{"formula": "SiO₂ layer on Si(001)", "case": "Si dangling bond (backed by three Si, a centre of the Pb family) near the interface, 0.9 Å into the Si from interface 1, total charge +1, reaction: Si-H + H in a bond of the channel → bare Si + H2", "xc": "HISS", "remark": "one path at one site in one model; the H2 is bound to the site; may include a change elsewhere in the stack; the same calculation in HSE06 missed its lab check", "forward barrier [eV]": 1.56, "reverse barrier [eV]": 0.60, "reaction energy (final less initial state) [eV]": 0.96}